Calculated properties

r²SCAN+D4 predicts that KHSeO₃ (P-1) has an atomic volume of 13.9 A^3/atom. DFT-PBEsol gives a (010)-oriented surface of LaO₂ (C2/m) (thickness t = 4.1 Å) a calculated lowest direct bandgap of 2.972 eV. DFT-r2SCAN predicts that the Ga(As) defect (site 1 of 3) in La₂RhCo₃As₄ (C222) (site fraction 1/12) has a ΔE_sub of 0.88 eV. DFT-HSE06 predicts that the neutral Oᵢ defect in ScTiO (P4/nmm) (24-atom host supercell) has a DOS within ~0.4 eV of EF of 0.429 states/eV per atom. DFT-HSE06 predicts that InGaSb₂ (Pm) has a calculated largest energy gap near the Fermi level of 0.273 eV and a calculated ε(lowest unoccupied) − ε(highest occupied) of 0.273 eV. As measured, Ga0.5In0.5Sb (alloy, F-43m) has a band gap of 0.34 eV. DFT-r2SCAN predicts that a (11-20)-oriented surface of Ta₂CN (P3m1) (thickness t = 8.1 Å) has a DOS within ~0.2 eV of EF of 0.329 states/eV per atom. vdW-DF3-opt1 gives La₂Cu₂O₅ (Pbam) a DOS within ~0.4 eV of EF of 0.248 states/eV per atom. DFT-r2SCAN predicts that Cd₄ZnS₅ (R3m) has a ΔEf of -0.84 eV per atom.